Q: What does r2SCAN meta-GGA give for the (001) surface of Mg3WO6 (space group P21/c) (11.3 Å film)?
A: The ionization potential (IP) is 6.07 eV.

Q: What does r2SCAN meta-GGA give for a neutral Ce vacancy in CeMo2CSi2 (space group P4/mmm) (24-atom cell)?
A: The maximum atomic displacement in the host lattice is 0.057 Å.

Q: What does rev-vdW-DF2 give for a nanosheet of ordered GeS0.25Se0.75 (space group Cmc21, orthorhombic) (2 layers thick)?
A: The direction-averaged hole mass m_h (harmonic mean) is 0.280 mₑ.

Task: estimate the r²SCAN+SOC result for the LaPd8In2(010) surface (space group P-1, triclinic) (film thickness 12.3 Å).
Answer: D(E) averaged from about 0.2 eV below to about 0.2 eV above E_F 0.391 states/eV per atom

Q: What does DFT (PBEsol) give for an In-for-Al substitution (In_Al) in L12 TiAl3 (1/24 substitution)?
A: The D(E) averaged from about 0.4 eV below to about 0.4 eV above E_F is 0.564 states/eV per atom.

Q: What does HSE06 hybrid DFT give for BaMoSbO6 (space group P312, trigonal) (remark: doubtful: it includes the strain energy of another functional's geometry)?
A: The formation energy per atom is -2.01 eV atom⁻¹.

Q: What does HSE06 hybrid DFT give for neutral interstitial C (C_i) in ordered W0.75Mo0.25 (space group P4/mmm, tetragonal) (32-atom cell, μ_i = μ_i(pure element)) (remark: doubtful: it includes the strain energy of another functional's geometry)?
A: The formation energy E_f is 1.98 eV.

Q: What does DFT (PBEsol) give for Mo7W2Ir3Pt3Al9 (space group P1, triclinic)?
A: The formation energy per atom is -0.22 eV atom⁻¹.

Task: estimate the HSE06 hybrid DFT result for Hf substituting for Zr in Ba2ZrRhO6 (space group Fm-3m) (1 in 4) (remark: doubtful).
Answer: net spin magnetization integrated over the cell 2 μ_B and max. atomic spin moment m_s 0.688 μ_B

Q: What does r2SCAN meta-GGA give for a neutral Cl vacancy in Rb2LiCoCl6 (space group P-3m1) (30-atom cell)?
A: The mean radial shift ⟨Δr⟩ of the defect's first neighbours (negative if inward) is 0.200 Å and the maximum atomic displacement in the host lattice is 0.255 Å.

Q: What does r2SCAN meta-GGA give for PtNi2Cu3 (space group Cm, monoclinic)?
A: The K_0 is 200 GPa.

Task: estimate the DFT (PBEsol) result for Pd6Ag2B (space group Fm-3m).
Answer: calculated E_g 0.00 eV

Q: What does rVV10 give for a B-for-Se substitution (B_Se) in β-GaSe (1/16 substitution) (remark: doubtful)?
A: The net spin magnetization integrated over the cell is 0.494 μ_B and the max. atomic spin moment m_s is 0.032 μ_B.

Task: estimate the DFT (PBEsol) result for the (101) surface of V5RuFe4 (space group P4/mmm) (8.5 Å film) (remark: doubtful).
Answer: surface energy γ 3.12 J m⁻²

Task: estimate the DFT-LDA result for PdNi7Ge2Si6 (space group Pm, monoclinic).
Answer: D(E) averaged from about 0.4 eV below to about 0.4 eV above E_F 0.302 states/eV per atom

Q: What does HSE12 give for MoTe2 (space group P-6m2) (remark: doubtful)?
A: The electron effective mass m* is 0.55 mₑ.

Task: estimate the HSE06 hybrid DFT result for a neutral O interstitial in Fe3Ni20B6 (space group Fm-3m) (29-atom cell).
Answer: net spin magnetization integrated over the cell 22.07 μ_B and max. atomic spin moment m_s 3.591 μ_B

Q: What does DFT (PBEsol) give for the Sc6O5(010) surface (space group C2/m, monoclinic) (film thickness 9.4 Å)?
A: The D(E) averaged from about 0.2 eV below to about 0.2 eV above E_F is 0.606 states/eV per atom.

Q: What does r2SCAN meta-GGA give for a neutral Ir-on-In antisite in IrZnIn2 (space group P63/mmc) (32-atom cell)?
A: The mean radial shift ⟨Δr⟩ of the defect's first neighbours (negative if inward) is -0.102 Å and the maximum atomic displacement in the host lattice is 0.362 Å.

Task: estimate the r2SCAN meta-GGA result for a S-for-N substitution (S_N) (next to 3 Hf and 3 Zr) in Hf2Zr2VN5 (space group R-3m, rhombohedral) (1/20 substitution) (remark: doubtful).
Answer: volume change per atom 4.160 %

Q: What does HISS give for YPSe4 (space group P-1, triclinic) (remark: doubtful)?
A: The direction-averaged hole mass m_h (harmonic mean) is 1.056 mₑ.

Task: estimate the HSE06+D3(BJ) result for a sheet of Ti2PS2 (space group R-3m) (3 layers) (remark: doubtful).
Answer: vacuum work function 5.62 eV

Task: estimate the HSE06 hybrid DFT result for WSnS2Te2 (space group Cm).
Answer: D(E) averaged from about 0.2 eV below to about 0.2 eV above E_F 0.260 states/eV per atom

Q: What does r²SCAN+D3(BJ) give for a neutral S-site vacancy (V_S) (site 2 of 9) in Hf3Zr2S9Se (space group P3m1, trigonal) (periodic cell with 45 atoms)?
A: The calculated E_gap (HOMO-LUMO) is 0.000 eV.